formula, symmetry, case, functional, result
cubic Cd₂Bi₂O₇, Fd-3m, -, DFT (PBEsol), calculated band gap 0.00 eV
rhombohedral Li₂GeWO₆, R-3, under biaxial strain of +3.6% in the (10-10) plane, DFT (PBE), lattice constant c 13.71 Å; density 5.891 g/cm³; mean distance to the nearest neighbour 1.944 Å; shortest distance from O to its first shell of neighbours 1.898 Å; longest distance from O to its first shell of neighbours 2.064 Å; strain normal to the (10-10) plane -1.955 %